Calculated properties

crystal & symmetry & method & remark & formation energy from the elements [eV atom⁻¹] \\
\hline
trigonal GaSe$_{3}$Y & P3m1, No. 156 & rev-vdW-DF2 & - & -1.23 \\
Cd2GeSiAs4 & I-42m & r2SCAN+SOC & doubtful: it includes the strain energy of another functional's geometry & -0.10 \\
NaLiPbGeS4 & I-4 & r2SCAN+rVV10+SOC & - & -0.94 \\
trigonal B$_{2}$NP & P3m1, No. 156 & LDA & - & -0.42 \\
tetragonal BLaRh$_{2}$Ru & P4/mmm, No. 123 & revTPSS & - & -0.47 \\
trigonal BiSiTe$_{3}$ & P-31m, No. 162 & r2SCAN+rVV10 & - & -0.22 \\
tetragonal AlGaO$_{4}$Po & I-4m2, No. 119 & BLYP & doubtful: it includes the strain energy of another functional's geometry & -1.87 \\
trigonal BeCd$_{2}$SSe$_{2}$ & P3m1, No. 156 & GGA-PBEsol & - & -0.40 \\
CsTlCaBrI3 & Imm2 & r²SCAN & - & -1.72 \\
cubic CdHg$_{3}$S$_{4}$ & P-43m, No. 215 & HSE & - & -0.38 \\
K3PbSe3 & C2/m & GGA-PBEsol & - & -0.85 \\
monoclinic InP$_{2}$Sb$_{2}$Tl$_{3}$ & C2, No. 5 & r²SCAN & - & 0.03 \\
trigonal PtS$_{4}$Se$_{2}$Ti$_{2}$ & P3m1, No. 156 & HSE06+D3(BJ) & doubtful: it includes the strain energy of another functional's geometry & -1.12 \\
orthorhombic Al$_{3}$In$_{5}$ & Amm2, No. 38 & PET-MAD-S 1.6 (machine-learned potential) & - & 0.19 \\
rhombohedral S$_{4}$SnV & R3m, No. 160 & LDA & doubtful: it relaxed to a cell whose proportions differ from the given one's by over 8% & -0.56 \\
tetragonal BaIn$_{3}$Mg & I4mm, No. 107 & HSE & - & -0.41 \\
monoclinic Al$_{2}$Ca$_{3}$GaO$_{14}$Si$_{2}$Ta & C2, No. 5 & r2SCAN+rVV10 & doubtful: it includes the strain energy of another functional's geometry & -3.25 \\
MgSnSbBi & R3m & PET-OMat-S (machine-learned potential) & - & 0.01 \\
SrPd2Pt2Ag & Imm2 & GGA-PBEsol & - & -0.37 \\
tetragonal CdMgS$_{2}$ & P4/mmm, No. 123 & RPA@r2SCAN & - & -1.28 \\
orthorhombic GeTaTi & Pmmn, No. 59 & r²SCAN & - & -0.49 \\
rhombohedral Al$_{2}$O$_{6}$ScY & R-3, No. 148 & LDA & doubtful: it includes the strain energy of another functional's geometry & -3.56 \\
rhombohedral Ca$_{3}$La$_{4}$O$_{9}$ & R32, No. 155 & MACE-MPA-0 (machine-learned potential) & - & -3.25 \\
triclinic BiGa$_{6}$N$_{2}$P$_{2}$Sb & P1, No. 1 & optB88-vdW & doubtful: it includes the strain energy of another functional's geometry & -0.14 \\
monoclinic Ga$_{3}$InN$_{4}$ & Pm, No. 6 & GGA-PBEsol & - & -0.40 \\
rhombohedral As$_{2}$HgK$_{2}$Na$_{2}$ & R-3m, No. 166 & PET-MAD-S 1.6 (machine-learned potential) & - & -0.52 \\
monoclinic Ag$_{2}$Cu$_{3}$Pt & P2/m, No. 10 & SevenNet-l3i5 (machine-learned potential) & - & 0.01 \\
trigonal PtSe$_{3}$TeZr & P3m1, No. 156 & r2SCAN+rVV10 & - & -0.86 \\
hexagonal NiSbTi & P6$_{3}$mc, No. 186 & HSE & doubtful: it includes the strain energy of another functional's geometry & -0.58 \\
RuPdZnGa & F-43m & MACE-MPA-0 (machine-learned potential) & - & -0.39 \\
BeZn3Te3S & Cm & PET-OMat-S (machine-learned potential) & - & -0.52 \\
monoclinic Cd$_{3}$GaIn$_{2}$S$_{3}$Sb$_{3}$ & Cm, No. 8 & HSE & - & -0.44 \\